When the (1 1 0) facet of Sm3Ni3Sb4 (I-43d) is calculated with r²SCAN (remark: on (110)), the barrier to splitting gaseous NH3 in r2SCAN is 0.00 eV.

When the (021) surface of ThSiO (Cmcm) is calculated with r²SCAN (remark: on (021), with the saddle 0.04 eV below the gas), the barrier to splitting gaseous NH3 in r2SCAN is 0.00 eV.

We ran r²SCAN on the (3 1 0) facet of Y4GaZrS4 (I4/m) (remark: on (310), N next to Y, H to Ga and Y) and found that its barrier to splitting gaseous NH3 in r2SCAN is 0.13 eV, its barrier to splitting adsorbed NH3 in r2SCAN is 1.06 eV and its transition-state energy for splitting NH3 in r2SCAN is 0.13 eV.

We ran r²SCAN on the (1 1 2) facet of MoB-type tungsten monoboride (remark: on (112), N next to W, H to B and W) and found that its barrier to splitting gaseous NH3 in r2SCAN is 0.35 eV, its barrier to splitting adsorbed NH3 in r2SCAN is 1.66 eV, its transition-state energy for splitting NH3 in r2SCAN is 0.35 eV and its energy of NH3's fragments side by side in r2SCAN is -0.23 eV.

We ran r²SCAN on the (10-110) facet of La2Th3CN4 (R-3m) (remark: on (1 0 −1 10), with the saddle 0.27 eV below the gas) and found that its barrier to splitting gaseous NH3 in r2SCAN is 0.00 eV.

When the (0 0 1) facet of Y5GaTe4 (I4/m) is calculated with r²SCAN (remark: on (001), with the saddle 0.05 eV below the gas), the barrier to splitting gaseous NH3 in r2SCAN is 0.00 eV.

We ran r²SCAN on the (3 1 0) facet of CaY4GaS4 (I4/m) (remark: on (310), with the saddle 0.14 eV below the gas) and found that its barrier to splitting gaseous NH3 in r2SCAN is 0.00 eV.

We ran r²SCAN on the (3 1 0) facet of Y5GaS4 (I4/m) (remark: on (310), N next to Y, H to Ga and Y) and found that its barrier to splitting gaseous NH3 in r2SCAN is 0.01 eV, its barrier to splitting adsorbed NH3 in r2SCAN is 0.92 eV, its transition-state energy for splitting NH3 in r2SCAN is 0.01 eV and its energy of NH3's fragments side by side in r2SCAN is -0.86 eV.

When the (001) surface of Sr4Zn2O (P4/nmm) is calculated with r²SCAN (remark: on the SrO side of (001), with the saddle 0.40 eV below the gas), the barrier to splitting gaseous NH3 in r2SCAN is 0.00 eV.

When the (1 0 0) facet of Ba5Sn3O (I4/mcm) is calculated with r²SCAN (remark: on (100), N next to Ba, H to Ba and Sn), the barrier to splitting gaseous NH3 in r2SCAN is 0.09 eV, the barrier to splitting adsorbed NH3 in r2SCAN is 0.82 eV and the transition-state energy for splitting NH3 in r2SCAN is 0.09 eV.

We ran r²SCAN on the (0 0 1) facet of BaTiN2 (P4/nmm) (remark: on (001), with the saddle 0.32 eV below the gas) and found that its barrier to splitting gaseous NH3 in r2SCAN is 0.00 eV.

When the (1 0 1) facet of Sc5NSe5 (C2/m) is calculated with r²SCAN (remark: on (101), with the saddle 0.24 eV below the gas), the barrier to splitting gaseous NH3 in r2SCAN is 0.00 eV.

When the (001) surface of La11Se8S8 (C2) is calculated with r²SCAN (remark: on (001), N next to La, H to S), the barrier to splitting gaseous NH3 in r2SCAN is 0.32 eV, the barrier to splitting adsorbed NH3 in r2SCAN is 1.28 eV, the transition-state energy for splitting NH3 in r2SCAN is 0.32 eV and the energy of NH3's fragments side by side in r2SCAN is -0.03 eV.

When the (0001) facet of La3Ni13B2 (P6/mmm) is calculated with r²SCAN (remark: on the LaNi2 side of (0001), nearest to Ni), the barrier to splitting gaseous NH3 in r2SCAN is 0.05 eV, the barrier to splitting adsorbed NH3 in r2SCAN is 0.72 eV, the transition-state energy for splitting NH3 in r2SCAN is 0.05 eV and the energy of NH3's fragments side by side in r2SCAN is -1.44 eV.

We ran r²SCAN on the (10-14) facet of YHfN2 (R-3m) (remark: on (10−14), with the saddle 0.19 eV below the gas) and found that its barrier to splitting gaseous NH3 in r2SCAN is 0.00 eV.

We ran r²SCAN on the (0 1 0) facet of TiCu6Ga6 (Immm) (remark: on the TiGa4 side of (010), nearest to Ga and Ti) and found that its barrier to splitting gaseous NH3 in r2SCAN is 0.09 eV, its barrier to splitting adsorbed NH3 in r2SCAN is 1.17 eV, its transition-state energy for splitting NH3 in r2SCAN is 0.09 eV and its energy of NH3's fragments side by side in r2SCAN is -0.56 eV.

We ran r²SCAN on the (0 2 1) facet of Na2Ba9Sn3O4 (Cmmm) (remark: on (021), with the saddle 0.41 eV below the gas) and found that its barrier to splitting gaseous NH3 in r2SCAN is 0.00 eV.

When the (10-12) surface of Sm2HfN3 (P-3m1) is calculated with r²SCAN (remark: on (10−12), with the saddle 0.32 eV below the gas), the barrier to splitting gaseous NH3 in r2SCAN is 0.00 eV.